Calculated properties

[transition-state theory on r²SCAN+rVV10 (no better than guessing on published processes)] bare Ru(0001) vs. a-SiO2 (4.1 OH/nm²), initial uptake of bis(ethylcyclopentadienyl)ruthenium after the inhibitor (dimethylamino)trimethylsilane (100 Pa; a layer with a one-molecule gap in each cell wherever it stays), precursor at 10 Pa (remark: this method missed its lab check on sticking probabilities; first steps on ideal surfaces, not a film's selectivity; one patch of a glass that a learned potential made; the slab has a lower form; this approach missed its lab check on selectivity; uptake on Ru(0001) may be too high; uptake on SiO2 may be too high): log10 of the uptake rate on Ru(0001) over that on SiO2 (150 °C) = 28.5, log10 of the uptake rate on Ru(0001) over that on SiO2 (250 °C) = 24.5